DFT results

Compound & Symmetry & Method & Remark & Result \\
\hline
LaZnNO & P4/nmm & DFT-PBE & - & density 6.510 g/cm³; mean distance to the nearest neighbour 2.255 Å; lattice constant a 3.819 Å; lattice constant c 8.195 Å; mean distance from the N site to its 4 nearest neighbours 2.183 Å \\
In$_4$Ga$_2$SbAs$_5$ & C2 & DFT-PBEsol & - & density 5.546 g/cm³; mean distance to the nearest neighbour 2.572 Å; lattice constant a 6.013 Å; lattice constant b 18.14 Å; lattice constant c 6.014 Å; β of the conventional cell 90.20 ° \\
TiZn$_2$ & P6$_3$/mmc & DFT-PBE & doubtful & density 6.502 g/cm³ \\
CrCuSeTe & P3m1 & DFT-PBEsol & - & density 7.159 g/cm³; mean distance to the nearest neighbour 2.630 Å; lattice constant a 3.879 Å; lattice constant c 5.735 Å; mean distance from the Cu site to its 8 nearest neighbours 2.723 Å \\